First-principles data

Q: What does DFT (r2SCAN) give for Zn5I2O12 [R-3]?
A: The magnetization M is 0.0 μB/atom.